We ran rev-vdW-DF2 on the reaction cyclo[C(CH2)CHCHCHCH]* → cyclo[C(CH)CHCHCHCH]* + H* on Ir(111) (remark: this method missed its lab check) and found that its activation barrier from the adsorbed reactant is 1.10 eV and its energy of the transition state relative to the gas-phase reactant is -2.64 eV.

When the surface reaction Al(N(CH<sub>3</sub>)<sub>2</sub>)(C5H5)* → Al(N(CH<sub>3</sub>)<sub>2</sub>)* + C5H5* on Al<sub>3</sub>Sc(111) (Al/Sc termination) is calculated with RPBE//rev-vdW-DF2, the activation barrier from the adsorbed reactant is 0.49 eV.

When the surface reaction Mo(NH<sub>2</sub>)Cl<sub>2</sub>(ads) → Mo(NH)Cl<sub>2</sub>(ads) + H(ads) on the Mo/N-terminated (001) plane of β-Mo<sub>2</sub>N is calculated with rev-vdW-DF2 (remark: this method missed its lab check), the activation barrier from the adsorbed reactant is 1.55 eV.

When B–H bond scission of BH* to B* + H* over W(110) is calculated with rev-vdW-DF2 (remark: this method missed its lab check), the activation barrier from the adsorbed reactant is 0.53 eV.

We ran optB88-vdW//rev-vdW-DF2 on the reaction Al(CH3CH(CH2)CH3)2(acac)* → Al(CH3CH(CH2)CH3)(acac)* + CH3CH(CH2)CH3* on Al-terminated θ-CuAl2(001) (acac: acetylacetonate) (remark: the same calculation in rev-vdW-DF2 missed its lab check; the saddle has no imaginary mode on a rigid slab) and found that its activation barrier from the adsorbed reactant is 0.73 eV and its energy of the transition state relative to the gas-phase reactant is -1.57 eV.

We ran rev-vdW-DF2 on the decomposition of surface-bound SiOH to surface-bound OH and silicon adatom on Mo(110) (remark: this method missed its lab check) and found that its activation barrier from the adsorbed reactant is 0.77 eV.

We ran r²SCAN+rVV10//rev-vdW-DF2 on the reaction AlCpI* → Al(Cp)* + I* on Al-terminated Al3Ta(110) (remark: the same calculation in rev-vdW-DF2 missed its lab check; the top lies below the separated reactants or products) and found that its activation barrier from the adsorbed reactant is 0.26 eV.

When SiHCl* dissociation to SiCl* + H* on Ni-terminated δ-Ni<sub>2</sub>Si(100) (cell axes ordered b < a < c) is calculated with optB88-vdW//rev-vdW-DF2 (remark: the same calculation in rev-vdW-DF2 missed its lab check), the activation barrier from the adsorbed reactant is 0.28 eV.

We ran r²SCAN+rVV10//rev-vdW-DF2 on CH<sub>3</sub>CH<sub>2</sub>CH* dissociation to CH<sub>3</sub>CH<sub>2</sub>C* + H* over ε-TaN(10-11) with N termination (remark: the same calculation in rev-vdW-DF2 missed its lab check) and found that its activation barrier from the adsorbed reactant is 0.37 eV.

When the decomposition of chemisorbed or physisorbed CH<sub>3</sub>NH<sub>2</sub> to surface-bound CH<sub>2</sub>NH<sub>2</sub> and H on Al/Co-terminated CoAl(110) is calculated with optB88-vdW//rev-vdW-DF2 (remark: the same calculation in rev-vdW-DF2 missed its lab check), the activation barrier from the adsorbed reactant is 0.89 eV and the energy of the transition state relative to the gas-phase reactant is -0.21 eV.

When loss of the CH<sub>3</sub>C(CH)CHC(CH<sub>2</sub>)CH<sub>3</sub> ligand from Ru(CH<sub>3</sub>C(CH)CHC(CH<sub>2</sub>)CH<sub>3</sub>)* to the Ru(10-15) surface, leaving Ru* is calculated with r²SCAN+rVV10//rev-vdW-DF2 (remark: the same calculation in rev-vdW-DF2 missed its lab check; the barrier may be far too high, as the path may not begin at the reactant's lowest pose), the activation barrier from the adsorbed reactant is 1.56 eV.

When formation of cyclo[C(CH<sub>2</sub>CH<sub>3</sub>)CH<sub>2</sub>CH<sub>2</sub>CHCH]* and H* from cyclo[C(CH<sub>2</sub>CH<sub>3</sub>)CH<sub>2</sub>CH<sub>2</sub>CH<sub>2</sub>CH]* on the NiSi(111) facet with Ni/Si termination is calculated with r²SCAN+rVV10//rev-vdW-DF2 (remark: the same calculation in rev-vdW-DF2 missed its lab check), the activation barrier from the adsorbed reactant is 1.28 eV and the energy of the transition state relative to the gas-phase reactant is -0.56 eV.

When the reaction CH3CHCH3* → CH3CCH3* + H* on Al-terminated γ-TiAl(110) is calculated with RPBE//rev-vdW-DF2, the activation barrier from the adsorbed reactant is 1.44 eV.

When the reaction CH2CHC(O)CHCHCHC* → CH2CHC(O)CHCCHC* + H* on Ni(111) is calculated with optB88-vdW//rev-vdW-DF2 (remark: the same calculation in rev-vdW-DF2 missed its lab check; close to its periodic image, so may depend on the cell's size), the activation barrier from the adsorbed reactant is 0.87 eV.

We ran optB88-vdW//rev-vdW-DF2 on the reaction Cu(CF3C(O)CC(CF3)O)(hfac)* → Cu(hfac)* + CF3C(O)CC(CF3)O* on Cu(111) (hfac: hexafluoroacetylacetonate) (remark: the same calculation in rev-vdW-DF2 missed its lab check; the saddle has no imaginary mode on a rigid slab; the top lies below the separated reactants or products) and found that its activation barrier from the adsorbed reactant is 0.13 eV.

When the SiHN(CH<sub>3</sub>)<sub>2</sub>* → SiN(CH<sub>3</sub>)<sub>2</sub>* + H* step on the Si-terminated PtSi(011) slab (axes b < a < c) is calculated with optB88-vdW//rev-vdW-DF2 (remark: the same calculation in rev-vdW-DF2 missed its lab check), the activation barrier from the adsorbed reactant is 0.45 eV.

We ran r²SCAN+rVV10//rev-vdW-DF2 on the splitting of SiCl<sub>2</sub>OCH<sub>3</sub>* into CH<sub>3</sub>O* and SiCl<sub>2</sub>* on the NbSi<sub>2</sub>(10-12) surface with silicon as the outermost layer (remark: the same calculation in rev-vdW-DF2 missed its lab check) and found that its activation barrier from the adsorbed reactant is 0.61 eV.

When SiBr<sub>3</sub>I(ads) → SiBr<sub>2</sub>I(ads) + Br(ads) on Si-terminated TaSi<sub>2</sub>(10-12) is calculated with optB88-vdW//rev-vdW-DF2 (remark: the same calculation in rev-vdW-DF2 missed its lab check), the activation barrier from the adsorbed reactant is 0.36 eV and the energy of the transition state relative to the gas-phase reactant is -0.28 eV.

When the surface reaction Mo(N(CH<sub>3</sub>)<sub>2</sub>)3(ads) → Mo(N(CH<sub>3</sub>)<sub>2</sub>)2(ads) + N(CH<sub>3</sub>)<sub>2</sub>(ads) on Mo<sub>3</sub>Si(110) with Si termination is calculated with optB88-vdW//rev-vdW-DF2 (remark: the same calculation in rev-vdW-DF2 missed its lab check), the activation barrier from the adsorbed reactant is 0.50 eV.

We ran r²SCAN+rVV10//rev-vdW-DF2 on the reaction cyclo[CH(SiH)CHCHCHCH]* → (Cp)* + SiH* on Si-terminated C49-TiSi2(021) (axes a < c < b) (remark: the same calculation in rev-vdW-DF2 missed its lab check) and found that its activation barrier from the adsorbed reactant is 0.68 eV.

We ran optB88-vdW//rev-vdW-DF2 on CH<sub>2</sub>NH<sub>2</sub>(ads) → CHNH<sub>2</sub>(ads) + H(ads) on Si-terminated tetragonal MoSi<sub>2</sub>(112) (remark: the same calculation in rev-vdW-DF2 missed its lab check) and found that its activation barrier from the adsorbed reactant is 1.50 eV.

We ran r²SCAN+rVV10//rev-vdW-DF2 on Ir–ligand bond breaking in Ir(CH<sub>3</sub>C(CH<sub>2</sub>)CH<sub>3</sub>)F<sub>5</sub>* to produce IrF<sub>5</sub>* + CH<sub>3</sub>C(CH<sub>2</sub>)CH<sub>3</sub>* on the Al/Ir-terminated IrAl(110) slab (remark: the same calculation in rev-vdW-DF2 missed its lab check; the path may rise further; only an estimate, as no saddle converged) and found that its activation barrier from the adsorbed reactant is 0.21 eV.

When scission of surface-bound Al(C<sub>2</sub>H<sub>5</sub>)F<sub>2</sub> into surface-bound AlF<sub>2</sub> and C<sub>2</sub>H<sub>5</sub> on the Al/Ni termination of NiAl(110) is calculated with RPBE//rev-vdW-DF2, the activation barrier from the adsorbed reactant is 0.90 eV and the energy of the transition state relative to the gas-phase reactant is -0.07 eV.

We ran r²SCAN+rVV10//rev-vdW-DF2 on the reaction Rh(acac)(CO)2* → Rh(acac)(CO)* + CO* on Rh(111) precovered with 5.7 NH per nm² (1.57 nm² cell, acac: acetylacetonate) (remark: the same calculation in rev-vdW-DF2 missed its lab check on clean surfaces' barriers; the slab's lower magnetic state isn't used) and found that its activation barrier from the adsorbed reactant is 0.31 eV, its energy of the transition state relative to the gas-phase reactant is -2.63 eV and its energy of the transition state less that on the clean surface, both relative to the gas is 1.08 eV.

We ran rev-vdW-DF2 on the reaction SiN(C(CH3)(NCH(CH3)2))(CH(CH3)2)* → iPr-amd* + Si* on Si-terminated CoSi2(111) (iPr-amd: N,N'-diisopropylacetamidinate) (remark: this method missed its lab check; a much lower path may exist) and found that its activation barrier from the adsorbed reactant is 1.51 eV.

We ran rev-vdW-DF2 on the reaction SiH2I* → SiHI* + H* on Si-terminated ZrSi2(021) (axes c < a < b) (remark: this method missed its lab check) and found that its activation barrier from the adsorbed reactant is 0.48 eV.

When the reaction Ti(CH3CH(CH3)O)2(NH3)* → Ti(CH3CH(CH3)OH)(CH3CH(CH3)O)(NH2)* on N/Ti-terminated TiN(100) is calculated with RPBE//rev-vdW-DF2, the activation barrier from the adsorbed reactant is 0.97 eV.

We ran optB88-vdW//rev-vdW-DF2 on the reaction CoCp(CO)* → Co(CO)* + (Cp)* on Co/Si-terminated CoSi(100) (remark: the same calculation in rev-vdW-DF2 missed its lab check) and found that its activation barrier from the adsorbed reactant is 1.22 eV.